DFT results

diamond cubic Si (space group Fd-3m), Au on Si's site next to interstitial F, charge 0, spin 1, about Cs symmetry, nucleus: Si with 4 Si at 2.36 Å, 3.71 Å from the atom with the most spin, mean of 4 alike by r2SCAN on HSE06 geometries (remark: the ground state is unsure; the isotropic part lacks core polarization) => isotropic ²⁹Si hyperfine coupling a -9.64 MHz, axial ²⁹Si hyperfine coupling b (A∥ = a + 2b) -1.43 MHz
one F atom replacing one O atom in amorphous In-Ga oxide (In:Ga atomic ratio 1:5), at an O site originally bonded to Ga at 1.82 Å, Ga at 1.85 Å, In at 2.13 Å, Fermi level at the conduction band minimum, against ½F2 and ½O2 by DD-PBE0 (remark: a learned potential made the glass; not checked against measurements; one site in one model) => formation energy (charge +1) 0.66 eV
gas-phase dissociation dmp⁺ (rearranged) → CH2NMe2 + C2H4⁺, parent molecule: 3-dimethylaminopropyl radical by ωB97M-V//ωB97X-D3(BJ) (remark: not checked against measurements) => dissociation energy at 0 K 5.89 eV
one Pd adatom on free-standing monolayer 1H-MoS2 with one Mo replaced by Nb by rev-vdW-DF2 on r2SCAN+rVV10 geometries (remark: the same calculation in r2SCAN+rVV10 missed its lab check) => binding energy (at its deepest site, against the free atom, positive if bound) 2.73 eV, energy relative to the free atom (at the transition state for passing through) 2.33 eV, energy relative to an adatom on the pristine sheet (at its deepest site) -0.38 eV, energy relative to an adatom on the pristine sheet (at the transition state for passing through) 4.68 eV